Simulation summary

With r2SCAN+rVV10, we obtain for substitutional germanium on the oxygen site (site 2 of 5) in beta-MoMgO4 (1 in 32) (remark: doubtful: differences from other cells or methods may come from unequal k-meshes, smearings or other settings) a maximum atom-resolved spin moment of 0.432 μ_B.

Calculations on a (10-10)-oriented surface of Zn2Ni3Hf (No. 164) (10.8 Å film) with PET-OMat-S (machine-learned potential) yield a surface formation energy of 1.8 J m⁻².